First-principles data

crystal & symmetry & functional & result \\
\hline
Ge1 Ru10 Si1 & C2/m & DFT (r2SCAN) & mean distance from Si to its 12 nearest neighbours 2.701 Å; mean distance from Ge to its 12 nearest neighbours 2.715 Å \\
La2 Sb2 Si1 Sn3 & Fmmm & DFT (r2SCAN) & mean distance from Si to its 12 nearest neighbours 3.361 Å \\